- Zr5InPb3 (P6_3/mcm): r²SCAN average Bader charge of Zr 1.08 e, average Bader charge of In -1.00 e, average Bader charge of Pb -1.46 e